We ran optB86b-vdW on a stack of α-In2Se3-type In2S3 (fourfold side down), α-In2Se3-type In2S3 (fourfold side down) and α-In2Se3-type In2S3 (fourfold side up) (bottom to top) in AbBcA BcCaB CbAaC stacking (stacking sequence read from the bottom up, capital letters denote anions) (remark: not checked against measurements) and found that its unit-cell parameter frozen at the single-layer value is 3.882 Å. When a sliding parallel H-MoTe2 bilayer (initial stacking AbA BcB, final stacking AbA CaC) (with +2% biaxial strain applied, stacking notation starts at the bottom, capitals mark anions) is calculated with optB86b-vdW (remark: not checked against measurements), the strained lattice constant a (fixed at the isolated layer's value at this strain) is 3.589 Å, the change in the potential step ΔV = V(vacuum above) − V(vacuum below) is 134.6 mV, the 2D switchable OOP polarization (half the absolute change in dipole moment per area) is 0.596 pC/m, the single-layer 2D elastic constant C11 is 76.5 N/m and the single-layer 2D elastic constant C12 is 18.0 N/m. When a 5-layer stack of WS2 in AbA BcB CaC AbA CaC stacking (sites lettered from the bottom, anions in capitals) is calculated with optB86b-vdW (remark: not checked against measurements), the unit-cell parameter frozen at the single-layer value is 3.168 Å, the interlayer binding energy per interface is 25.10 meV/Å^2, the electrostatic potential of the top vacuum region relative to the bottom one is -115.3 mV and the OOP 2D polarization (positive when pointing up) is -1.021 pC/m. When a 5-layer stack of WSe2 in AbA BaB AcA CaC AcA stacking (stacking sequence read from the bottom up, capital letters denote anions) is calculated with rev-vdW-DF2 (remark: not checked against measurements), the unit-cell parameter frozen at the single-layer value is 3.299 Å, the interlayer binding energy per interface is 22.95 meV/Å^2, the electrostatic potential of the top vacuum region relative to the bottom one is -53.3 mV and the OOP 2D polarization (positive when pointing up) is -0.472 pC/m.